Relaxed structures from a DFT study of interstitial O near the interface of amorphous Al2O3 on amorphous In3GaZn2O8

They can include metastable forms and reference structures, such as a clean host or a free molecule. Learned potentials proposed many of the starting structures, and made any amorphous part.

A periodic cell (Al52Ga10In30O159Zn20), relaxed in r2SCAN:
271
Lattice="11 0 0 0 11 0 0 0 26.1985" pbc="T T T"
In 8.396 3.481 0.247
O 7.511 9.433 0.288
O 0.324 10.012 0.252
O 5.453 7.042 0.375
In 2.452 3.803 0.553
Zn 6.879 0.214 0.825
Zn 3.55 0.377 0.77
Ga 5.702 5.199 0.993
O 9.195 5.214 0.953
O 5.984 3.208 1.118
In 3.435 7.418 1.113
O 1.316 7.779 1.222
In 9.382 9.127 1.155
O 3.821 5.186 1.408
In 0.05 6.081 1.483
O 3.276 9.686 1.725
O 9.06 2.275 1.765
Zn 10.95 2.341 1.846
O 3.261 2.048 1.915
Zn 1.332 9.737 1.996
O 0.951 3.969 2.22
O 5.828 0.127 2.444
O 9.418 7.469 2.451
O 8.845 10.535 2.617
O 0.84 0.737 2.686
O 6.479 5.69 2.693
Zn 8.409 5.689 2.662
In 5.313 2.15 2.767
O 3.954 7.264 3.151
Zn 4.129 5.184 3.397
Ga 2.348 1.531 3.487
Zn 8.791 2.778 3.571
O 0.569 6.509 3.643
In 4.283 9.473 3.552
Ga 10.275 0.03 3.677
O 0.221 9.396 3.67
O 7.108 1.974 3.963
O 9.415 4.549 4.011
O 4.708 3.536 4.204
Ga 10.181 7.717 4.16
O 6.154 8.935 4.191
In 7.244 10.724 4.159
O 3.561 0.373 4.293
In 0.639 4.429 4.307
Zn 2.327 7.12 4.292
O 10.017 1.568 4.615
In 6.417 6.903 4.565
O 2.655 5.285 4.804
O 1.77 2.591 4.885
O 8.527 7.169 5.063
O 2.965 8.711 5.218
Zn 1.199 9.467 5.392
O 8.922 10.21 5.519
In 6.298 2.901 5.644
O 6.846 5.013 5.662
O 10.853 8.096 5.937
O 6.367 0.482 6.011
Zn 4.323 0.501 6.059
In 8.954 5.029 6.069
In 3.145 3.9 6.186
O 0.105 4.85 6.3
O 5.171 6.954 6.274
In 9.146 1.091 6.484
Zn 1.181 1.599 6.525
O 4.51 2.377 6.616
O 8.124 2.989 6.758
In 8.898 8.442 6.871
O 1.215 10.663 6.857
Zn 0.397 6.564 7.091
In 3.897 8.268 7.137
Zn 5.874 5.501 7.317
O 10.628 1.966 7.546
O 4.299 10.31 7.622
O 2.122 2.86 7.729
O 9.378 6.441 7.675
O 1.803 7.771 7.878
O 7.19 8.762 8.013
In 6.43 10.772 8.027
O 4.181 4.732 8.065
Ga 0.949 9.486 8.219
O 8.363 0.563 8.38
In 3.992 2.566 8.707
O 10.19 9.177 8.792
O 5.951 1.735 8.912
In 7.784 2.793 8.864
O 6.839 4.843 8.912
In 0.392 3.039 9.107
Zn 8.65 5.611 9.266
O 4.389 8.048 9.254
O 9.456 3.862 9.708
Zn 2.296 7.517 9.824
O 1.813 9.67 9.85
In 3.95 10.126 9.876
O 3.254 1.096 10.003
In 4.835 5.22 10.045
In 6.58 8.19 9.953
In 9.29 0.082 10.158
O 6.073 10.238 10.202
Ga 10.173 8.064 10.341
O 10.856 1.372 10.406
O 1.86 3.752 10.387
O 8.519 7.215 10.417
O 0.542 6.91 10.609
Zn 1.496 0.457 10.683
O 4.644 3.266 10.716
Zn 5.969 1.647 10.917
O 7.968 1.672 10.871
O 3.218 6.32 11.056
O 6.033 6.493 11.162
O 9.868 9.53 11.513
Ga 3.018 2.762 11.573
In 1.446 5.319 11.844
In 9.265 2.936 11.855
O 3.743 9.544 12.003
Zn 7.898 6.377 12.142
O 2.115 1.31 12.334
In 4.505 7.487 12.297
O 10.875 3.996 12.422
O 7.981 4.523 12.589
O 6.272 8.593 12.637
O 5.301 1.253 12.674
Zn 5.534 10.367 12.761
O 2.916 4.093 12.853
O 10.038 1.413 13.315
Ga 9.935 8.978 13.293
O 8.717 7.572 13.485
Ga 0.858 1.46 13.627
In 2.471 9.487 13.643
O 0.639 8.393 13.712
O 0.914 5.68 14
O 3.416 7.542 13.999
Al 10.976 4.231 14.148
Ga 5.89 2.072 14.186
O 5.688 3.917 14.226
Al 7.542 4.215 14.271
Zn 3.851 4.507 14.375
O 7.705 2.415 14.454
In 7.146 8.524 14.556
O 6.367 10.474 14.631
O 1.321 10.957 14.582
O 0.951 2.904 14.761
O 9.415 9.929 14.815
Al 0.764 7.106 14.931
O 9.46 4.498 15.023
In 9.156 1.091 15.218
O 7.292 5.697 15.346
O 3.085 9.407 15.709
O 10.222 7.259 15.845
Al 3.651 7.656 15.848
O 5.242 1.585 15.908
O 4.055 5.784 15.903
Al 8.982 5.978 15.939
O 5.634 7.682 15.912
Al 6.153 0.078 16.249
O 1.933 6.915 16.203
O 3.006 3.558 16.318
Al 9.773 8.961 16.301
Al 1.832 10.535 16.277
Al 5.777 5.853 16.376
Al 1.244 2.67 16.53
O 8.085 8.456 16.603
O 10.407 2.079 16.705
Al 2.392 5.241 16.715
O 7.83 0.4 16.776
O 2.072 1.16 16.871
O 0.294 9.715 16.936
Al 4.533 2.866 16.958
O 0.655 4.358 17.076
O 5.734 4.178 17.213
O 5.509 9.864 17.337
Al 9.78 3.598 17.393
O 8.899 5.179 17.521
Al 6.528 8.292 17.457
O 8.045 2.887 17.781
O 3.885 7.788 17.857
O 6.616 6.404 17.957
Al 7.274 4.458 18.086
O 2.569 10.267 18.186
Al 7.891 1.24 18.329
Al 4.1 9.461 18.311
O 4.191 2.018 18.45
O 2.562 5.375 18.47
Al 2.52 1.14 18.721
Al 0.852 9.621 18.676
O 1.408 2.593 18.777
Al 2.815 7.015 19.028
Al 1.131 4.401 19.071
O 6.457 0.628 19.17
O 10.169 3.514 19.198
O 1.368 8.004 19.207
O 6.82 8.572 19.207
O 10.157 9.101 19.252
O 9.302 0.894 19.352
O 0.775 0.238 19.541
Al 10.861 1.871 19.51
O 0.057 5.747 19.578
Al 7.2 6.868 19.658
O 7.523 4.68 19.846
Al 10.661 7.462 19.9
Al 5.034 1.517 19.96
Al 9.409 5.043 19.984
O 8.912 6.819 19.994
O 4.514 9.566 20.035
Al 9.43 10.352 20.228
Al 6.305 9.982 20.269
O 3.305 0.928 20.436
O 3.58 6.771 20.612
O 1.908 4.266 20.822
O 5.905 2.831 20.93
O 6.041 6.345 20.901
O 7.925 10.196 21.049
Al 6.194 4.599 21.247
O 0.378 1.944 21.271
Al 0.899 0.231 21.447
O 5.554 0.378 21.423
O 2.001 9.856 21.517
Al 3.747 10.441 21.473
Al 2.954 5.456 21.594
O 0.086 7.536 21.625
O 9.721 4.71 21.714
Al 4.931 7.477 21.746
O 10.358 10.426 21.705
O 6.132 8.772 21.935
Al 1.365 3.123 22.052
Al 6.443 1.702 22.245
O 4.359 4.545 22.221
Al 0.134 5.856 22.417
Al 1.689 8.217 22.367
O 3.583 8.435 22.6
Al 7.536 9.495 22.61
O 8.143 2.125 22.742
O 1.926 6.401 22.661
O 7.168 4.739 22.797
Al 8.737 3.856 22.915
O 2.711 2.388 22.97
O 0.74 4.247 23.186
O 3.909 10.941 23.318
O 0.932 0.399 23.436
O 8.955 8.799 23.398
Al 10.42 9.902 23.362
Al 4.103 3.333 23.479
O 5.122 6.69 23.556
O 7.008 10.933 23.634
O 5.552 2.312 23.665
Al 2.557 0.875 23.89
O 10.221 6.068 23.939
O 0.729 8.791 23.892
Al 6.507 5.745 24.122
Al 8.323 1.088 24.224
Al 4.082 7.983 24.222
Al 5.33 10.816 24.362
O 9.742 0.116 24.546
Al 9.253 7.386 24.471
O 9.392 3.681 24.551
Al 0.014 4.521 24.765
O 7.533 7.06 24.798
O 5.327 9.113 24.857
Al 0.445 0.436 25.338
O 3.974 3.404 25.25
O 0.903 2.908 25.415
O 6.45 4.57 25.446
O 2.77 7.959 25.353
O 2.25 0.607 25.567
O 7.463 1.761 25.609
Al 5.667 2.633 25.568
Al 0.963 8.343 25.667
O 5.158 0.787 25.844
Al 6.524 8.182 25.799
O 10.171 7.82 25.887
O 1.056 5.348 25.967
O 10.974 1.996 26.096

A periodic cell (Al52Ga10In30O159Zn20, charge +1, net moment 1 μB), relaxed in HSE06:
271
Lattice="11 0 0 0 11 0 0 0 26.1985" pbc="T T T"
O 7.589 9.487 0.217
O 0.379 10.165 0.165
In 8.292 3.529 0.328
O 10.032 4.813 0.296
Zn 3.579 0.313 0.726
O 5.6 7.319 0.672
Zn 6.927 0.186 0.819
In 2.914 3.64 0.755
O 6.051 3.102 1.05
Ga 5.87 5.477 1.076
In 3.504 7.521 1.096
In 9.423 9.161 1.063
O 1.346 7.849 1.173
O 4.034 5.248 1.44
In 0.103 6.181 1.434
Zn 0.083 2.639 1.48
O 9.216 2.429 1.76
O 3.296 9.718 1.769
Zn 1.357 9.815 1.925
O 3.406 1.977 1.969
O 1.216 4.144 2.107
O 9.52 7.396 2.314
O 5.909 0.102 2.482
O 0.881 0.9 2.526
O 8.899 10.519 2.568
In 5.493 2.133 2.751
O 6.656 5.71 2.772
O 3.968 7.296 3.15
Zn 8.51 5.88 3.16
Ga 10.376 0.167 3.442
Zn 4.213 5.189 3.438
Ga 2.377 1.534 3.494
Zn 8.922 2.706 3.606
O 0.626 6.558 3.598
O 0.265 9.494 3.618
In 4.286 9.481 3.598
O 7.228 1.944 3.997
O 9.56 4.49 4.04
O 4.862 3.523 4.119
Ga 10.272 7.815 4.09
In 0.764 4.482 4.234
In 7.282 10.705 4.217
Zn 2.385 7.119 4.306
O 6.13 8.957 4.289
O 3.46 0.316 4.353
O 10.071 1.458 4.655
In 6.415 6.947 4.666
O 1.783 2.635 4.845
O 2.748 5.274 4.814
O 8.578 7.202 4.843
O 2.946 8.714 5.246
Zn 1.211 9.54 5.397
In 6.305 2.904 5.624
O 6.977 5.036 5.698
O 8.797 10.16 5.653
O 10.856 8.124 5.879
O 6.323 0.519 6.015
Zn 4.317 0.545 6.078
In 9.09 4.785 6.162
O 0.255 4.88 6.244
In 3.046 3.971 6.329
O 5.109 6.873 6.277
In 9.21 1.005 6.543
Zn 1.127 1.655 6.491
O 4.484 2.456 6.583
O 8.096 2.909 6.763
In 8.918 8.381 6.854
O 1.034 10.713 6.878
Zn 0.411 6.6 7.04
In 3.893 8.255 7.134
Zn 5.892 5.446 7.32
O 10.56 2.25 7.399
O 9.372 6.351 7.593
O 4.314 10.285 7.606
O 2.119 2.787 7.782
O 1.797 7.78 7.852
O 7.166 8.69 7.921
In 6.462 10.732 7.993
O 4.16 4.717 8.09
Ga 0.917 9.48 8.221
O 8.386 0.542 8.438
In 4.012 2.504 8.698
O 10.18 9.056 8.743
O 5.956 1.692 8.925
In 7.765 2.757 8.877
O 6.822 4.799 8.92
In 0.349 2.98 9.14
Zn 8.636 5.576 9.247
O 4.384 8.008 9.213
O 9.413 3.819 9.734
Zn 2.236 7.515 9.82
In 6.549 8.114 9.838
O 1.834 9.622 9.82
In 3.983 10.07 9.858
O 3.314 1.025 9.986
In 4.769 5.212 10.056
O 6.107 10.143 10.14
O 10.904 1.212 10.222
In 9.215 0.102 10.282
Ga 10.125 8.044 10.332
O 1.772 3.77 10.4
O 8.48 7.178 10.385
O 0.494 6.903 10.631
Zn 1.558 0.411 10.66
O 4.575 3.257 10.702
Zn 5.907 1.642 10.934
O 7.933 1.691 10.918
O 3.17 6.323 11.046
O 5.975 6.506 11.123
O 9.81 9.499 11.515
Ga 2.945 2.821 11.573
In 9.139 3.001 11.937
In 1.373 5.333 11.86
O 3.703 9.525 12.01
Zn 7.812 6.429 12.153
O 2.066 1.354 12.29
In 4.455 7.473 12.291
O 10.804 3.989 12.442
O 7.895 4.57 12.635
O 5.32 1.21 12.698
O 6.192 8.535 12.729
O 2.877 4.145 12.843
Zn 5.481 10.322 12.834
O 9.995 1.389 13.281
Ga 9.888 8.963 13.31
O 8.657 7.589 13.502
Ga 0.815 1.444 13.594
O 0.588 8.378 13.741
In 2.433 9.425 13.654
O 0.845 5.675 14.003
O 3.378 7.509 14.004
Ga 5.881 2.032 14.216
Al 10.925 4.219 14.17
O 5.649 3.873 14.271
Al 7.483 4.216 14.313
O 7.694 2.412 14.437
Zn 3.816 4.467 14.391
O 1.332 10.953 14.546
In 7.091 8.498 14.605
O 0.904 2.877 14.739
O 6.332 10.449 14.69
O 9.395 9.934 14.826
Al 0.708 7.085 14.956
O 9.412 4.488 15.05
In 9.121 1.078 15.209
O 7.25 5.685 15.39
O 3.028 9.364 15.718
O 5.231 1.564 15.934
O 4.015 5.756 15.92
O 10.165 7.249 15.864
Al 3.603 7.614 15.854
Al 8.941 5.956 15.978
O 5.588 7.664 15.952
O 1.884 6.863 16.216
Al 6.128 0.057 16.306
O 2.978 3.516 16.285
Al 9.731 8.958 16.306
Al 1.792 10.517 16.253
Al 5.729 5.841 16.413
Al 1.189 2.637 16.504
O 8.044 8.469 16.622
O 10.351 2.065 16.682
Al 2.341 5.18 16.707
O 7.809 0.407 16.791
O 2.008 1.132 16.878
O 0.259 9.712 16.926
Al 4.508 2.857 16.956
O 0.613 4.311 17.041
O 5.699 4.169 17.243
Al 9.754 3.578 17.407
O 5.47 9.839 17.398
Al 6.502 8.265 17.488
O 8.868 5.162 17.563
O 8.017 2.891 17.838
O 3.817 7.742 17.859
O 6.588 6.398 17.974
Al 7.232 4.455 18.123
O 2.561 10.253 18.207
Al 7.895 1.234 18.347
Al 4.052 9.395 18.332
O 4.157 2.008 18.441
O 2.509 5.298 18.459
Al 2.492 1.123 18.703
Al 0.807 9.619 18.66
O 1.396 2.581 18.802
Al 2.67 6.961 18.946
Al 1.07 4.374 19.099
O 6.442 0.622 19.168
O 10.171 3.505 19.208
O 1.295 8.003 19.16
O 6.774 8.542 19.239
O 10.133 9.106 19.276
O 9.312 0.9 19.36
O 0.771 0.216 19.544
Al 10.866 1.865 19.547
O 0.009 5.761 19.468
Al 7.173 6.82 19.691
Al 5.018 1.548 19.943
O 7.451 4.751 19.883
Al 9.391 5.072 19.939
Al 10.636 7.452 19.916
O 8.886 6.835 20.013
O 4.486 9.368 20.128
Al 6.347 9.996 20.275
Al 9.466 10.376 20.257
O 3.293 0.891 20.405
O 3.397 6.788 20.541
O 1.796 4.32 20.924
O 5.897 6.412 20.88
O 5.828 2.845 20.955
O 7.948 10.219 21.041
O 0.439 1.911 21.278
Al 6.062 4.657 21.314
Al 4.791 7.792 21.267
Al 0.961 0.199 21.432
O 5.506 0.355 21.361
Al 3.752 10.492 21.468
Al 2.911 5.506 21.639
O 0.128 7.422 21.628
O 2.057 9.81 21.552
O 9.706 4.716 21.656
O 10.41 10.436 21.721
O 6.145 8.807 21.935
Al 1.331 3.113 22.132
Al 6.442 1.643 22.23
O 4.343 4.611 22.227
Al 1.676 8.139 22.392
O 8.117 2.168 22.523
Al 0.085 5.745 22.53
O 3.615 8.232 22.592
Al 7.556 9.556 22.623
Al 8.659 3.893 22.794
O 1.871 6.298 22.812
O 7.099 4.798 22.852
O 2.753 2.471 23.037
O 0.503 4.04 23.317
O 3.929 10.923 23.292
O 1.015 0.426 23.441
O 9 8.915 23.429
Al 10.46 10.029 23.413
O 7.017 0.06 23.529
Al 4.178 3.402 23.512
O 5.591 2.319 23.664
Al 2.63 0.91 23.887
O 10.033 5.949 23.941
O 0.728 8.809 23.855
Al 8.474 1.454 24.175
O 5.013 6.411 24.232
Al 4.139 7.891 24.219
Al 6.597 5.786 24.268
Al 5.395 10.768 24.277
O 9.133 3.313 24.425
Al 9.312 7.435 24.415
O 9.799 0.332 24.512
O 5.406 9.081 24.738
O 7.588 7.188 24.763
Al 10.745 4.064 24.944
Al 0.466 0.734 25.312
O 4.164 3.375 25.297
O 2.851 8.213 25.374
O 2.309 0.849 25.581
O 7.467 1.727 25.629
Al 5.702 2.402 25.581
O 1.549 4.651 25.555
Al 1.027 8.503 25.618
O 5.174 0.654 25.808
O 0.239 2.437 25.751
O 6.835 4.87 25.772
O 1.735 5.915 25.803
O 10.257 7.869 25.841
Al 6.566 8.247 25.766

A periodic cell (Al52Ga10In30O159Zn20, charge +1, net moment 1 μB), relaxed in HSE06:
271
Lattice="11 0 0 0 11 0 0 0 26.1985" pbc="T T T"
O 7.557 9.46 0.242
O 0.407 10.165 0.169
In 8.257 3.516 0.35
O 9.919 4.831 0.346
O 5.574 7.239 0.643
Zn 3.604 0.286 0.747
In 2.805 3.574 0.682
Zn 6.913 0.176 0.818
O 6.065 3.106 1.068
Ga 5.835 5.383 1.064
In 3.491 7.435 1.072
O 1.345 7.754 1.135
In 9.41 9.157 1.059
Zn 0.058 2.642 1.506
O 4.016 5.148 1.464
In 0.081 6.139 1.48
O 9.21 2.362 1.734
O 3.284 9.675 1.752
Zn 1.353 9.764 1.91
O 3.385 1.972 1.965
O 1.171 4.177 2.087
O 9.513 7.403 2.321
O 5.879 0.099 2.474
O 0.864 0.91 2.514
O 8.887 10.504 2.569
O 6.649 5.672 2.748
In 5.461 2.131 2.756
Zn 8.495 5.871 3.12
O 3.954 7.26 3.135
Ga 10.371 0.158 3.427
Zn 4.165 5.137 3.428
Ga 2.363 1.514 3.488
Zn 8.907 2.687 3.583
O 0.609 6.549 3.622
In 4.274 9.448 3.579
O 0.266 9.484 3.601
O 7.212 1.933 3.981
O 9.544 4.474 3.998
Ga 10.252 7.804 4.099
O 4.829 3.493 4.155
In 7.267 10.69 4.204
O 3.443 0.29 4.341
In 0.739 4.466 4.252
Zn 2.379 7.101 4.303
O 6.127 8.931 4.253
O 10.057 1.447 4.641
In 6.389 6.915 4.634
O 1.771 2.621 4.838
O 2.72 5.255 4.819
O 8.567 7.15 4.847
O 2.946 8.694 5.237
Zn 1.211 9.526 5.382
In 6.303 2.869 5.631
O 8.783 10.147 5.641
O 6.941 5.013 5.681
O 10.838 8.13 5.879
O 6.315 0.503 6.004
Zn 4.302 0.515 6.067
In 9.044 4.831 6.122
O 0.192 4.877 6.241
In 3.077 3.939 6.304
O 5.107 6.868 6.268
In 9.197 1 6.528
Zn 1.134 1.638 6.498
O 4.483 2.416 6.596
O 8.102 2.911 6.753
In 8.902 8.386 6.861
O 1.065 10.694 6.867
Zn 0.388 6.594 7.038
In 3.888 8.243 7.131
Zn 5.886 5.442 7.316
O 10.568 2.186 7.422
O 9.349 6.367 7.592
O 4.309 10.272 7.602
O 2.115 2.797 7.77
O 1.785 7.768 7.845
O 7.152 8.693 7.927
In 6.448 10.733 7.995
O 4.165 4.703 8.084
Ga 0.917 9.472 8.214
O 8.376 0.534 8.425
In 4.004 2.5 8.703
O 10.175 9.069 8.746
O 5.955 1.693 8.924
In 7.769 2.756 8.867
O 6.821 4.799 8.915
In 0.35 2.979 9.136
Zn 8.633 5.576 9.245
O 4.374 8 9.211
O 9.416 3.821 9.723
Zn 2.234 7.509 9.814
In 6.543 8.114 9.844
O 1.827 9.618 9.817
In 3.973 10.063 9.859
O 3.304 1.017 9.978
In 4.771 5.208 10.053
O 6.094 10.142 10.144
O 10.899 1.227 10.25
In 9.222 0.097 10.261
Ga 10.123 8.046 10.332
O 1.779 3.766 10.396
O 8.477 7.18 10.385
O 0.49 6.9 10.622
Zn 1.553 0.411 10.662
O 4.576 3.252 10.704
Zn 5.915 1.64 10.932
O 7.939 1.688 10.907
O 3.17 6.322 11.045
O 5.971 6.505 11.124
O 9.812 9.501 11.513
Ga 2.946 2.823 11.579
In 9.148 2.994 11.928
In 1.375 5.334 11.852
O 3.701 9.525 12.014
Zn 7.815 6.428 12.153
O 2.073 1.351 12.293
In 4.449 7.472 12.295
O 10.809 3.989 12.431
O 7.899 4.566 12.626
O 5.327 1.21 12.699
O 6.189 8.533 12.733
O 2.881 4.15 12.844
Zn 5.485 10.322 12.833
O 10 1.396 13.288
Ga 9.892 8.968 13.31
O 8.659 7.594 13.5
Ga 0.819 1.448 13.595
O 0.594 8.389 13.742
In 2.439 9.438 13.666
O 0.843 5.684 13.99
O 3.381 7.519 14.013
Ga 5.885 2.035 14.216
Al 10.928 4.226 14.157
O 5.654 3.876 14.268
Al 7.49 4.22 14.307
O 7.697 2.415 14.439
Zn 3.821 4.469 14.395
In 7.093 8.499 14.607
O 1.338 10.965 14.561
O 0.915 2.889 14.731
O 6.339 10.452 14.693
O 9.405 9.941 14.827
O 9.416 4.497 15.033
Al 0.715 7.089 14.951
In 9.125 1.084 15.211
O 7.254 5.692 15.384
O 3.026 9.37 15.732
O 5.238 1.567 15.938
O 4.022 5.761 15.926
O 10.172 7.256 15.86
Al 3.605 7.62 15.863
Al 8.949 5.96 15.968
O 5.594 7.67 15.958
O 1.887 6.862 16.216
Al 6.138 0.061 16.31
O 2.987 3.52 16.288
Al 9.739 8.964 16.305
Al 1.792 10.527 16.27
Al 5.738 5.846 16.415
Al 1.194 2.645 16.492
O 8.051 8.477 16.623
O 10.36 2.075 16.675
Al 2.349 5.184 16.716
O 7.818 0.412 16.797
O 2.006 1.144 16.896
O 0.259 9.721 16.946
Al 4.519 2.862 16.961
O 0.625 4.31 17.049
O 5.711 4.173 17.243
Al 9.765 3.581 17.415
O 5.475 9.846 17.402
Al 6.51 8.272 17.492
O 8.878 5.164 17.552
O 8.03 2.894 17.843
O 3.817 7.753 17.862
O 6.6 6.403 17.975
Al 7.246 4.46 18.122
O 2.562 10.266 18.223
Al 4.055 9.406 18.337
Al 7.907 1.237 18.355
O 4.169 2.017 18.448
O 2.516 5.307 18.468
Al 2.503 1.14 18.719
Al 0.812 9.633 18.683
O 1.409 2.592 18.841
Al 2.678 6.97 18.955
Al 1.08 4.383 19.113
O 6.453 0.624 19.171
O 10.18 3.516 19.214
O 1.304 8.015 19.178
O 6.786 8.547 19.243
O 10.144 9.122 19.311
O 9.322 0.917 19.378
O 0.017 5.773 19.474
O 0.77 0.23 19.577
Al 10.875 1.883 19.576
Al 7.184 6.826 19.693
O 7.468 4.754 19.883
Al 10.64 7.462 19.928
Al 5.032 1.55 19.951
Al 9.405 5.075 19.954
O 8.895 6.836 20.027
O 4.497 9.374 20.131
Al 6.36 10.002 20.277
Al 9.485 10.399 20.285
O 3.311 0.894 20.413
O 3.418 6.795 20.542
O 1.79 4.345 20.947
O 5.911 6.414 20.88
O 5.85 2.845 20.956
O 7.959 10.23 21.047
O 0.438 1.939 21.313
Al 6.078 4.657 21.308
Al 4.808 7.798 21.27
O 5.521 0.357 21.37
Al 0.962 0.227 21.462
Al 3.761 10.489 21.479
Al 2.925 5.521 21.644
O 0.117 7.438 21.643
O 2.053 9.836 21.567
O 9.747 4.696 21.664
O 10.406 10.476 21.767
O 6.163 8.809 21.942
Al 6.458 1.646 22.239
Al 1.329 3.145 22.167
O 4.351 4.606 22.216
Al 1.676 8.168 22.392
O 8.133 2.176 22.542
Al 0.1 5.767 22.534
O 3.625 8.276 22.579
Al 7.566 9.572 22.629
Al 8.681 3.903 22.808
O 7.121 4.802 22.836
O 1.887 6.34 22.801
O 2.761 2.476 23.035
O 3.945 10.932 23.302
O 0.565 4.104 23.378
O 7.025 0.065 23.543
O 1.03 0.454 23.477
Al 4.187 3.405 23.507
O 9.003 8.956 23.464
Al 10.476 10.07 23.464
O 5.606 2.335 23.663
Al 2.657 0.924 23.899
O 9.971 5.944 23.918
O 0.73 8.825 23.858
Al 8.494 1.483 24.193
Al 6.589 5.781 24.246
O 5.014 6.418 24.164
Al 4.128 7.887 24.204
Al 5.406 10.759 24.29
O 9.178 3.315 24.441
Al 9.287 7.451 24.413
O 9.839 0.399 24.578
O 7.574 7.177 24.769
O 5.388 9.074 24.76
Al 10.715 4.215 24.96
Al 0.519 0.807 25.345
O 4.146 3.339 25.293
O 1.054 5.648 25.447
O 2.834 8.157 25.358
O 2.348 0.859 25.599
O 7.464 1.735 25.628
Al 5.704 2.416 25.577
Al 1.023 8.47 25.609
O 6.778 4.809 25.716
O 2.286 5.366 25.722
O 5.187 0.658 25.816
O 0.451 2.605 25.778
O 10.236 7.888 25.828
Al 6.54 8.217 25.78
